Calculated properties

formula  symmetry  system  method  remark  result
CoZn3  I4/mmm  (213) surface  r²SCAN+rVV10  -  surface energy 1.8 J/m^2
CsLi2NdAs2  P-3m1  (0001) surface  r²SCAN+rVV10  4f levels left out  depth of the valence band maximum below the vacuum level in semilocal DFT 1.20 eV; CBM depth below vacuum (semi-local functional) 0.24 eV
Lu2Be2SiO7  P-421m  -  r²SCAN  -  total magnetic moment per atom 0.0 Bohr magnetons per atom
Lu2Sc3O7  C2/m  -  GGA-PBEsol  -  volume per atom 11 Å^3/atom
Pd6Ba2Si  P-3m1  -  r²SCAN  -  E_form -0.5 eV/atom
OsSc2(010) surface  Pnma  -  r²SCAN  -  work function 3.3 eV
BeMgSrN2  P-1  -  HSE  -  volume per atom 13 Å^3/atom
Hf2Ge8TaMoF32  P-1  -  r²SCAN+rVV10  -  E_form -2.8 eV/atom
PdGaGe  F-43m  -  r²SCAN  -  total magnetic moment per atom 0.0 Bohr magnetons per atom
Mg14PbCaTe16  Pmm2  -  r²SCAN  -  volume per atom 35 Å^3/atom
calcium hafnate  R-3  ion: O, by: vacancy, directions: 1  a learned potential (on structures that it relaxed and DFT didn't)  -  MLIP migration energy for vacancy-mediated O diffusion along the most favorable pathway 0.94 eV
Al14P8Te9  P21  -  HSE  -  theoretical E_g^dir 1.89 eV